First-principles data

LDA predicts that BaCaY2O8 (Cm, No. 8) has an average DOS within approximately ±0.4 eV of the Fermi level of 0.828 states/eV per atom.